Calculated properties

ThRuP8 (P-31c) | r2SCAN | net spin moment 0.0 μB per atom
Ir3Ga3Ge4 (Im-3m), (110) face | r2SCAN | E_surf 1.4 J/m2
MoPo2 (P6_3/mmc) | r²SCAN+D4 | calculated density 10.10 g/cc | energy above the convex hull of competing phases 68 meV per atom
Cs3AlBi2 (P21/c), (111) surface | r²SCAN+rVV10 | E_surf 0.3 J/m2
MgSiAs2 (Pna21) | r2SCAN | calculated density 3.57 g/cc | energy above the convex hull of competing phases -18 meV per atom | cohesive energy per atom 3.45 eV per atom
CuGa6AsS5 (P31m) | r2SCAN | calculated density 4.11 g/cc | cohesive energy per atom 3.53 eV per atom
MgPt2Be2 (P4_2/mnm), (101) face | PBEsol | work function Φ 4.5 eV
GeB2O5 (C2) | r2SCAN | bulk modulus B 104 GPa
α-Al2O3 (R-3c), temperature: 300 | HSE06 | c-axis lattice thermal conductivity at 300 K from the Boltzmann transport equation with HSE06 38.11 W/mK; vs lab value: thermal conductivity 0.42 W/(cm K) (sapphire, single crystal, along c)
Ni2(SeO3)ClF (P2_12_12_1) | r2SCAN | net spin moment 0.0 μB per atom
HfNbN2 (P6_3/mmc) | r2SCAN | modulus of elasticity in shear 139 GPa | Young's modulus 360 GPa
PbCu2SiS4 (P3_121) | HSE06 | atomic volume 20 A^3/atom
BaLaThCuAu2Bi4 (Cc) | r²SCAN+rVV10 | bulk modulus B 68 GPa
CaNd3Sc4Te8 (R-3m) | r2SCAN | bulk modulus B 61 GPa
Pt6AlSn (Fm-3m), (331) surface | r2SCAN | E_surf 1.8 J/m2
ZnThF6 (R-3m) | HSE06, on the structure from r²SCAN, of the electrons alone, at long wavelengths | birefringence Δn calculated with HSE06 0.018 | index of refraction calculated with HSE06 1.656